Simulation summary

At the PBEsol+SOC level, a free-standing 2D crystal of ordered AlSe0.5S0.5 shows an electron affinity of 4.08 eV. At the GGA-PBE level, a free-standing 2D crystal of ordered Ge0.5Sn0.5O shows an electron affinity of 2.54 eV. At the LDA level, a free-standing 2D crystal of GeSb2Te4 (remark: doubtful) shows an electron affinity of 4.35 eV. At the r²SCAN level, a free-standing 2D crystal of GeBiSbTe4 (uniaxial strain ε_xx = +3%, x ∥ shortest lattice vector) (remark: doubtful) shows an electron affinity of 4.33 eV. At the LDA level, a free-standing 2D crystal of ordered GaTe0.5Se0.25S0.25 (remark: doubtful) shows an electron affinity of 4.18 eV. According to PW91, a free-standing 2D crystal of ordered W0.5Mo0.5O3 (uniaxial strain ε_xx = +1.2%, x ∥ shortest lattice vector) (remark: doubtful) has an electron affinity of 7.02 eV. At the r2SCAN+SOC level, a sheet of WS2 shows an electron affinity of 4.05 eV. At the r²SCAN level, a free-standing 2D crystal of ordered Zr0.75Ti0.25S2 shows an electron affinity of 5.60 eV. At the GGA-PBE level, a free-standing 2D crystal of BiSb5Te9 (uniaxial strain of +1% in the sheet plane, transverse to the shortest primitive vector) shows an electron affinity of 4.47 eV. According to r²SCAN, a sheet of GeSb2Se2Te2 (-2% uniaxial strain in its plane, at right angles to a shortest lattice vector) (remark: doubtful) has an electron affinity of 3.96 eV. At the HSE06 level, a sheet of As4Se3S3 (-1% uniaxial strain along a shortest lattice vector) (remark: doubtful) shows an electron affinity of 3.37 eV. According to GGA-PBEsol, a free-standing 2D crystal of SnSe2 has an electron affinity of 5.24 eV.